Simulation summary

- tetragonal Hf<sub>2</sub>VPtN in P4/mmm: DFT-r2SCAN abs(m<sub>spin</sub>) on V (SOC) 1.42 Bohr magnetons
- beta-Rb<sub>2</sub>CO<sub>3</sub> in Pnma: DFT-r2SCAN electron effective mass m<sub>e</sub>* along the a direction 0.52 m₀, electron m* (∥ b) 0.62 m₀, electron effective mass along c 0.64 m₀